Simulation summary

crystal & case & method & effective coordination number of Mn & mean bond distance of Mn to its bonded neighbours [angstrom] & effective coordination number of Zr & mean bond distance of Zr to its bonded neighbours [angstrom] & effective coordination number of O & mean bond distance of O to its bonded neighbours [angstrom] \\
\hline
polar orthorhombic (Pca21) ZrO2 with Mn on 3.12% of the cation sites and compensating vacancies on 1.56% of the O sites & stress-free, one quasi-random Zr31MnO63 cell & r2SCAN+rVV10 & 5.6 & 2.162 & 6.7 & 2.143 & 3.4 & 2.142 \\